## Ba3NiNb2O9 (P-3m1), -0.75% uniaxial strain along [11-20]
PBEsol+DMFT results
highest long-lived on-site d-electron moment in the paramagnetic (PM) phase: 1.867 μB
instantaneous d-shell moment (maximum over sites): 1.909 μB

## Ni₃Ga (I4/mmm)
PBEsol+DMFT results
highest long-lived on-site d-electron moment in the paramagnetic (PM) phase: 0.210 μB
instantaneous d-shell moment (maximum over sites): 1.018 μB
mass enhancement m*/m: 1.681

## Fe4PtNi (P6/mmm)
PBEsol+DMFT results
highest long-lived on-site d-electron moment in the paramagnetic (PM) phase: 1.744 μB
instantaneous d-shell moment (maximum over sites): 2.338 μB

## TiCrMn₂Rh₁₂ (I4/mmm)
PBEsol+DMFT results
highest long-lived on-site d-electron moment in the paramagnetic (PM) phase: 3.595 μB
instantaneous d-shell moment (maximum over sites): 3.775 μB

## MnAg₇ (I4/mmm)
PBEsol+DMFT results
highest long-lived on-site d-electron moment in the paramagnetic (PM) phase: 3.854 μB
instantaneous d-shell moment (maximum over sites): 3.914 μB

## ZrCrNi₄Te₆ (Pm)
PBEsol+DMFT results
highest long-lived on-site d-electron moment in the paramagnetic (PM) phase: 2.810 μB
instantaneous d-shell moment (maximum over sites): 3.285 μB

## Mo2RhPt (Cmmm)
PBEsol+DMFT results
highest long-lived on-site d-electron moment in the paramagnetic (PM) phase: 0.133 μB
instantaneous d-shell moment (maximum over sites): 1.774 μB
mass enhancement m*/m: 1.128

## hcp cobalt (P6₃/mmc)
PBEsol+DMFT results
highest long-lived on-site d-electron moment in the paramagnetic (PM) phase: 0.633 μB
instantaneous d-shell moment (maximum over sites): 1.579 μB
mass enhancement m*/m: 1.991

## V₃SnGe₅ (C2)
PBEsol+DMFT results
highest long-lived on-site d-electron moment in the paramagnetic (PM) phase: 0.363 μB
instantaneous d-shell moment (maximum over sites): 1.950 μB
mass enhancement m*/m: 1.339

## Mn₄N (tetramanganese nitride) (Pm-3m), +1.6% strain applied along the [111] axis
PBEsol+DMFT results
highest long-lived on-site d-electron moment in the paramagnetic (PM) phase: 3.084 μB
instantaneous d-shell moment (maximum over sites): 3.405 μB

## VRu5ZrN7 (R3m), on the lattice of VTi5ZrN7
PBEsol+DMFT results
highest long-lived on-site d-electron moment in the paramagnetic (PM) phase: 0.318 μB
instantaneous d-shell moment (maximum over sites): 1.505 μB
mass enhancement m*/m: 1.317

## Ti3SbO2 (P-3m1), at 6 GPa
PBEsol+DMFT results
highest long-lived on-site d-electron moment in the paramagnetic (PM) phase: 0.289 μB
instantaneous d-shell moment (maximum over sites): 1.618 μB
mass enhancement m*/m: 1.347

## Rh₂Pd₃ (R-3m)
PBEsol+DMFT results
highest long-lived on-site d-electron moment in the paramagnetic (PM) phase: 0.204 μB
instantaneous d-shell moment (maximum over sites): 1.352 μB
mass enhancement m*/m: 1.235

## ErFeGa5 (P4/mmm)
PBEsol+DMFT results
highest long-lived on-site d-electron moment in the paramagnetic (PM) phase: 0.335 μB
instantaneous d-shell moment (maximum over sites): 1.743 μB
mass enhancement m*/m: 1.302

## ScNb₄Fe₅ (P4/mmm), +1.2% strain applied along the [100] axis
PBEsol+DMFT results
highest long-lived on-site d-electron moment in the paramagnetic (PM) phase: 0.976 μB
instantaneous d-shell moment (maximum over sites): 1.913 μB
mass enhancement m*/m: 2.079

## Ni₄BiSn₂Sb (I4/mmm)
PBEsol+DMFT results
highest long-lived on-site d-electron moment in the paramagnetic (PM) phase: 0.064 μB
instantaneous d-shell moment (maximum over sites): 0.959 μB
mass enhancement m*/m: 1.229

## MgPt₄PdSb (P4/mmm)
PBEsol+DMFT results
highest long-lived on-site d-electron moment in the paramagnetic (PM) phase: 0.011 μB
instantaneous d-shell moment (maximum over sites): 0.660 μB
mass enhancement m*/m: 1.006

## FeCo₃B₄ (Pm), -2.25% strain applied along the [010] axis
PBEsol+DMFT results
highest long-lived on-site d-electron moment in the paramagnetic (PM) phase: 0.580 μB
instantaneous d-shell moment (maximum over sites): 1.775 μB
mass enhancement m*/m: 1.632

## Fe₄MnAl₂ (R-3m), at p = 2 GPa
PBEsol+DMFT results
highest long-lived on-site d-electron moment in the paramagnetic (PM) phase: 1.720 μB
instantaneous d-shell moment (maximum over sites): 2.491 μB

## Ti₂FeCo₂ (Immm)
PBEsol+DMFT results
highest long-lived on-site d-electron moment in the paramagnetic (PM) phase: 1.063 μB
instantaneous d-shell moment (maximum over sites): 2.014 μB
mass enhancement m*/m: 1.905

## G-phase MnAl₁₂, under biaxial strain of -0.75% in the (001) plane
PBEsol+DMFT results
highest long-lived on-site d-electron moment in the paramagnetic (PM) phase: 0.194 μB
instantaneous d-shell moment (maximum over sites): 1.933 μB
mass enhancement m*/m: 1.082

## Hf₂TaNbS₈ (P3m1)
PBEsol+DMFT results
highest long-lived on-site d-electron moment in the paramagnetic (PM) phase: 0.241 μB
instantaneous d-shell moment (maximum over sites): 1.688 μB
mass enhancement m*/m: 1.097

## MnNi₂ (Pnma), at the lattice parameters of MnPd₂
PBEsol+DMFT results
highest long-lived on-site d-electron moment in the paramagnetic (PM) phase: 3.867 μB
instantaneous d-shell moment (maximum over sites): 3.962 μB

## Mn₃Ga₅ (Pmmm)
PBEsol+DMFT results
highest long-lived on-site d-electron moment in the paramagnetic (PM) phase: 3.005 μB
instantaneous d-shell moment (maximum over sites): 3.287 μB

## Cr₅Fe₃ (Cmmm)
PBEsol+DMFT results
highest long-lived on-site d-electron moment in the paramagnetic (PM) phase: 1.188 μB
instantaneous d-shell moment (maximum over sites): 2.081 μB
mass enhancement m*/m: 2.245

## Sr₂HfNiO₆ (P4/mmm), under biaxial strain of -1.5% in the (110) plane
PBEsol+DMFT results
highest long-lived on-site d-electron moment in the paramagnetic (PM) phase: 0.200 μB
instantaneous d-shell moment (maximum over sites): 1.231 μB
mass enhancement m*/m: 1.159

## C₁₆H₂₈CuN₂O₂ (C2/c), under biaxial strain of -1.5% in the (100) plane
PBEsol+DMFT results
highest long-lived on-site d-electron moment in the paramagnetic (PM) phase: 0.814 μB
instantaneous d-shell moment (maximum over sites): 0.924 μB

## MoMnCu6 (P-6m2)
PBEsol+DMFT results
remark: not the ground state
highest long-lived on-site d-electron moment in the paramagnetic (PM) phase: 3.664 μB
instantaneous d-shell moment (maximum over sites): 3.775 μB

## Mn2GeSe4 (I-42m), -2.4% uniaxial strain along [001], other dimensions held
PBEsol+DMFT results
highest long-lived on-site d-electron moment in the paramagnetic (PM) phase: 4.685 μB
instantaneous d-shell moment (maximum over sites): 4.720 μB

## Zn₂CrS₄ (I-42m)
PBEsol+DMFT results
highest long-lived on-site d-electron moment in the paramagnetic (PM) phase: 2.067 μB
instantaneous d-shell moment (maximum over sites): 2.526 μB

## MnFe₅PtCo (Amm2), at p = 7.5 GPa
PBEsol+DMFT results
highest long-lived on-site d-electron moment in the paramagnetic (PM) phase: 2.964 μB
instantaneous d-shell moment (maximum over sites): 3.279 μB

## RhNi₂Pt₂ (C2/m)
PBEsol+DMFT results
highest long-lived on-site d-electron moment in the paramagnetic (PM) phase: 0.301 μB
instantaneous d-shell moment (maximum over sites): 1.269 μB
mass enhancement m*/m: 1.546